With DFT-r2SCAN, we obtain for a neutral C-site vacancy (site 2 of 2) in orthorhombic Ta2ZrC3 (space group Immm) (30-atom supercell) a density of states within about 0.4 eV of the Fermi energy of 0.281 states/eV per atom.
Calculations on the (10-10) surface of AgCl (space group P63mc) (10.9 Å film) with RPBE+D3 yield an ionization potential of 6.34 eV. Experiment gives AgCl (Fm-3m) an ionisation energy of 7.55 eV (UPS).
Calculations on the (11-20) surface of CdGa4As4Se (space group R3m) (8.2 Å film) with PBE+D3(BJ) (remark: doubtful: it includes the strain energy of another functional's geometry) yield a surface formation energy of 0.69 J/m².
Calculations on triclinic SnGe4CSi14 (space group P1) with DFT-HSE06 yield a calculated electronic band gap of 0.93 eV.